Calculated properties

UGeO4 in I41/a, neutral Ge vacancy, 24-atom cell; MVS; theoretical gap between the highest occupied and lowest unoccupied levels 1.339 eV
alpha-NiMoO4 in C2/m, Mn substituting for Ni (site 1 of 2), 1 in 4; LDA; theoretical gap between the highest occupied and lowest unoccupied levels 0.000 eV
In2GaBAs4 in Pmm2; PBEsol; theoretical gap between the highest occupied and lowest unoccupied levels 0.000 eV
Ga7AsSb6 in Imm2, neutral Sb-on-Ga antisite (site 2 of 4), 28-atom cell; SCAN+rVV10; theoretical gap between the highest occupied and lowest unoccupied levels 0.000 eV
InGa3P3Sb in Pm; LDA; theoretical gap between the highest occupied and lowest unoccupied levels 0.121 eV
Ga1 In2 P2 Sb1 in Cm, #8; PBEsol+D3; theoretical gap between the highest occupied and lowest unoccupied levels 0.000 eV
M-type LuTaO4 in C2/c, Pd substituting for Lu, 1 in 4; PBEsol; theoretical gap between the highest occupied and lowest unoccupied levels 0.525 eV
Ag1 Br6 Cs2 Cu1 in I4/mmm, #139, Ba atom occupying a Cs lattice site, doped with 25% barium; r²SCAN0; theoretical gap between the highest occupied and lowest unoccupied levels 0.000 eV
Ba1 Sb1 in P-62m, #189, K atom occupying a Ba lattice site (site 2 of 2), 1 out of 18; SG4; theoretical gap between the highest occupied and lowest unoccupied levels 0.000 eV
Cd2 Hg3 Te7 Zn2 in Cm, #8; LDA; theoretical gap between the highest occupied and lowest unoccupied levels 0.000 eV
Mo3 Na2 O16 Te3 in C2, #5, neutral vacant O site (site 8 of 8), supercell size: 24 atoms; r2SCAN; theoretical gap between the highest occupied and lowest unoccupied levels 1.329 eV
Al1 In6 Sb7 in I-4m2, #119, Ga atom occupying an In lattice site (site 1 of 3), 1 out of 12; vdW-DF-C09; theoretical gap between the highest occupied and lowest unoccupied levels 0.000 eV
Ag1 C2 N2 Na1 in R-3m, #166, Hg atom occupying an Ag lattice site, 1 out of 4; PBE0-1/3; theoretical gap between the highest occupied and lowest unoccupied levels 0.000 eV
Cd2 Hg1 Se3 in Imm2, #44; PBEsol (remark: doubtful: it relaxed to a cell whose proportions differ from the given one's by over 8%); theoretical gap between the highest occupied and lowest unoccupied levels 0.000 eV
Ga8 In2 P5 Sb5 in Cm, #8; mBEEF; theoretical gap between the highest occupied and lowest unoccupied levels 0.000 eV
As1 Ta1 in I4_1md, #109; HSE06; theoretical gap between the highest occupied and lowest unoccupied levels 0.000 eV
Ca1 O4 W1 in I4_1/a, #88, Ru atom occupying a Ca lattice site, 1 out of 8; r²SCAN+rVV10; theoretical gap between the highest occupied and lowest unoccupied levels 0.947 eV
K1 Li2 Sb1 Se4 in I-42m, #121, Br atom occupying a Se lattice site, 1 out of 16; DD-RSH-CAM; theoretical gap between the highest occupied and lowest unoccupied levels 1.333 eV; net magnetic moment of the simulation cell (spin only) 1 Bohr magnetons; maximum spin magnetic moment on a single atom 0.279 Bohr magnetons
As4 Ga3 In3 P2 in P1, #1, neutral vacant As site (site 3 of 4), supercell size: 24 atoms; PBEsol; theoretical gap between the highest occupied and lowest unoccupied levels 0.000 eV
Cu3 Nb2 O8 in P-1, #2, Ca atom occupying a Cu lattice site (site 1 of 2), 1 out of 6; HSE06 (remark: not the ground state); theoretical gap between the highest occupied and lowest unoccupied levels 2.969 eV; net magnetic moment of the simulation cell (spin only) 5 Bohr magnetons; maximum spin magnetic moment on a single atom 0.769 Bohr magnetons
As1 Ga8 Sb7 in Amm2, #38, neutral vacant Ga site (site 2 of 5), supercell size: 32 atoms; r²SCAN-L; theoretical gap between the highest occupied and lowest unoccupied levels 0.000 eV
As2 In4 P1 Sb1 in I-4, #82, neutral As self-interstitial, supercell size: 32 atoms; r²SCAN+D4; theoretical gap between the highest occupied and lowest unoccupied levels 0.000 eV
Nb2 O5 in P-1, #2, Al atom occupying a Nb lattice site, 1 out of 8; r²SCANh; theoretical gap between the highest occupied and lowest unoccupied levels 0.996 eV; net magnetic moment of the simulation cell (spin only) 2 Bohr magnetons; maximum spin magnetic moment on a single atom 1.119 Bohr magnetons
rocksalt SnTe in Fm-3m, #225, Re atom occupying a Sn lattice site, 1 out of 16; LDA; theoretical gap between the highest occupied and lowest unoccupied levels 0.000 eV